First-principles data

Within r²SCAN, the F_i–As_Si center in α-quartz silica (charge 0) (remark: such values missed their lab check) is found to have an initial-state O 1s core-level binding-energy shift relative to the perfect crystal (single atom 3.2 Å from the defect center, lower value of the 2 inequivalent sites at that distance) of -0.36 eV, an initial-state ΔE_B(O 1s) w.r.t. perfect crystal (one atom at r = 3.2 Å from defect center, higher-valued of 2 site types at this r) of 0.07 eV, an initial-state ΔBE(Si 2p) vs. defect-free crystal (single atom at r = 3.5 Å from defect center) of 0.22 eV, an initial-state ΔBE(O 1s) vs. defect-free crystal (single atom at r = 3.5 Å from defect center) of -0.05 eV, an initial-state ΔBE(Si 2p) vs. defect-free crystal (single atom at r = 3.6 Å from defect center) of -0.07 eV and an initial-state ΔBE(Si 2p) vs. defect-free crystal (single atom at r = 3.8 Å from defect center) of -0.18 eV. Within r²SCAN, Mg on Zr's site next to a vacancy of O in monoclinic ZrO2 (space group P21/c) (charge 0, on the O site with 3 Zr at 2.05 to 2.16 Å) (remark: such values missed their lab check) is found to have an initial-state ΔE_B(O 1s) w.r.t. perfect crystal (one atom at r = 3.2 Å from defect center, higher-valued of 2 site types at this r) of 0.08 eV, an initial-state ΔBE(O 1s) vs. defect-free crystal (single atom at r = 3.4 Å from defect center) of 0.15 eV, an initial-state O 1s core-level binding-energy shift relative to the perfect crystal (single atom 3.5 Å from the defect center, lower value of the 2 inequivalent sites at that distance) of 0.01 eV, an initial-state ΔE_B(O 1s) w.r.t. perfect crystal (one atom at r = 3.5 Å from defect center, higher-valued of 2 site types at this r) of 0.31 eV, an initial-state ΔBE(O 1s) vs. defect-free crystal (single atom at r = 3.6 Å from defect center) of 0.17 eV and an initial-state ΔBE(O 1s) vs. defect-free crystal (single atom at r = 3.7 Å from defect center) of 0.09 eV. Within r²SCAN, the point defect W_i in monoclinic hafnium oxide (charge +2) (remark: such values missed their lab check) is found to have an initial-state ΔBE(O 1s) vs. defect-free crystal (single atom at r = 3.2 Å from defect center) of 0.29 eV and an initial-state ΔBE(O 1s) vs. defect-free crystal (single atom at r = 4.1 Å from defect center) of 0.64 eV. Within r²SCAN, the H_i–Al_Zr center in HZO (HfZrO4) (space group Pc, no. 7) (polar orthorhombic phase, Hf and Zr in alternate (001) planes, charge 0) (remark: such values missed their lab check) is found to have an initial-state ΔBE(O 1s) vs. defect-free crystal (single atom at r = 2.9 Å from defect center) of -0.05 eV, an initial-state O 1s core-level binding-energy shift relative to the perfect crystal, averaged over 2 atoms 3.0 Å from the defect center of 0.04 eV and an initial-state ΔBE(O 1s) vs. defect-free crystal (single atom at r = 3.6 Å from defect center) of 0.02 eV.